* RuRh (space group P2/m, #10), +1.5% biaxial strain in the (010) plane: rev-vdW-DF2 (remark: doubtful: it includes the strain energy of another functional's geometry) strain energy 19.07 meV atom⁻¹
* Pb2SnSe2Te (space group I4mm), -1.5% uniaxial strain along [100]: PET-MAD-S 1.6 (machine-learned potential) strain energy 0.865 meV atom⁻¹, uniaxial stress (tension positive) -0.592 GPa
* Hf$_2$Ta$_3$NbC$_6$ (space group Pm, #6), -3% biaxial strain in the (001) plane, other dimensions held: MACE-MPA-0 (machine-learned potential) strain energy 56.80 meV atom⁻¹, average in-plane normal stress (+ tensile, − compressive) -28.12 GPa
* silver sulfide (Ag$_2$S) (space group Cmcm, #63), -1.5% biaxial strain in the (001) plane: MACE-MPA-0 (machine-learned potential) (remark: doubtful: it relaxed to a cell whose proportions differ from the given one's by over 8%) strain energy 2.728 meV atom⁻¹, average in-plane normal stress (+ tensile, − compressive) -1.304 GPa
* Bi$_3$SbSeTe$_5$ (space group Pm, #6), -1.6% uniaxial strain along [100]: GFN1-xTB (tight binding) strain energy 0.925 meV atom⁻¹, uniaxial stress (tension positive) -0.619 GPa
* vanadyl arsenate (VAsO$_5$) (space group Pmn2$_1$, #31), -2.25% biaxial strain in the (001) plane, other dimensions held: PBE+D3(BJ) strain energy 6.146 meV atom⁻¹, average in-plane normal stress (+ tensile, − compressive) -3.025 GPa
* Na$_2$Nb$_3$S$_6$ (space group R32, #155), +2% uniaxial strain along [0001], other dimensions held: PBEsol strain energy 1.675 meV atom⁻¹, uniaxial stress (tension positive) 1.724 GPa
* tetragonal BaTiO3 (space group P4mm), +0.75% biaxial strain in the (001) plane: PBEsol strain energy 1.231 meV atom⁻¹, average in-plane normal stress (+ tensile, − compressive) 2.234 GPa